| compound | case | theory | remark | result |
|---|---|---|---|---|
| SiCl4 adsorbed on Ru/Si-terminated CsCl-type RuSi(110) precovered with 2.1 tmm per nm² | 0.97 nm² cell, tmm: trimethylenemethane | rev-vdW-DF2 | - | net Bader charge on the adsorbate -0.06 e; work function change on adsorption -0.03 eV; highest harmonic wavenumber of the adsorbate 587 cm-1 |
| outward diffusion of H at the TiN(100) surface | the most weakly bound atom of an adsorbed layer of 9.8 H atoms/nm² (7 per cell), with the others left on the surface, from its most stable site 2.15 to 4.3 Å deep to that up to 2.15 Å deep | r²SCAN+rVV10 on rescaled rev-vdW-DF2 geometries | not checked against measurements | overall barrier (without zero-point energy) 0.48 eV |
| H interstitial close to the Ge(001)/GeO2 interface | 2.5 Å into the Ge from interface 2, bonded to 1 O at charge +1, bonded to 1 Ge at charge -1 | TASK | one site in one model; includes a wider rearrangement of the stack; not converged with the cell's size; its depth differs with its charge; the same calculation in HSE06 missed its lab check | effective correlation energy U (charge 0) 0.15 eV |
| Si(100)-(2×1):Br (one Br on each dimer atom) with 3.4 Br per nm² replaced by F | reaction Br(surface) + HF(g) → F(surface) + HBr(g), 1.18 nm² cell | r²SCAN+rVV10 | this method missed its lab check on metals | mean reaction energy (from zero up to this coverage) -0.15 eV; mean reaction energy (from 1.7 per nm² up to this coverage) -0.14 eV |